Computed values

Formula & Symmetry & System & Method & Remark & Computed smallest direct gap [eV] \\
\hline
CaPdBN & P4/nmm & (100)-oriented surface, d_slab = 9.3 Å & r2SCAN+SOC & doubtful: the gap is so narrow that the bands may be crossed or inverted & 0.213 \\
CsPbAs & R3m & - & HSE & - & 0.930 \\
AuTlS2 & P4/mbm & (100)-oriented surface, d_slab = 7.4 Å & vdW-DF3-opt2 & - & 0.885 \\
Hf4PtS10 & C2/m & sheet, 2-layer & HSE06+D3(BJ) & - & 2.063 \\
GaAl4P4As & Cm & (010)-oriented surface, d_slab = 7.8 Å & HSE & - & 2.252 \\
In2TeS & Pmn21 & (110)-oriented surface, d_slab = 9.4 Å & AM05 & - & 1.208 \\
strontium metatantalate (SrTa2O6) & - & (010) film, thickness ≈ 8 Å, indices referred to the ordered cell, Sb substituted for the outermost Ta & HSE & - & 4.186 \\
CsHgBrI2 & P21/m & - & TASK & - & 3.125 \\